Simulation summary

AgRuO4F in #12; DFT (r2SCAN); mean Bader charge (Ag): 1.07 e; mean Bader charge (Ru): 2.36 e; mean Bader charge (O): -0.68 e; mean Bader charge (F): -0.69 e